{"compound": "bare Si(100) in the p(2×2) buckled-dimer reconstruction", "system": "surface Si atom (bonded to 3 Si, and to C of the adsorbate; 0.4 Å below the adsorbate-free surface's top heavy atom) beside intact adsorbed hexafluoroacetylacetone (enol), 0.85 nm⁻² coverage", "method": "r2SCAN+rVV10", "shortest bond length Si-Si [Å]": 2.34, "longest bond length Si-Si [Å]": 2.37, "bond length Si-C (to the adsorbate) [Å]": 1.95}